Simulation summary

r²SCAN gives a Sn–O defect pair (Sn_Si–O_i) in quartz (silica) (P3221) (charge -2, atom: Si with 5 O at 1.68 to 1.81 Å, 1.8 Å from the defect) a net Bader charge on Si in the ground state of 3.21 e and a defect-induced change in the Bader charge on silicon of -0.02 e.
r2SCAN on r2SCAN+rVV10 geometries gives a Si atom (bonded to 4 F, and to N of the surface) of intact adsorbed SiF4 on a-Si3N4 with 4.3 NH2/nm² and 4.3 NH/nm² (0.86 nm⁻² coverage) (remark: one small patch, and a learned potential made the glass; the surface is metastable, as it has a lower form; at best metastable, as a reacted form is lower) a net Bader charge of the silicon atom in the ground state of 3.25 e, a QTAIM charge of Si in the presence of the core hole, including the hole's charge of 3.46 e and a Bader electron gain ΔN of the adsorbate in response to core ionization (overestimates the transferred charge) of 0.31.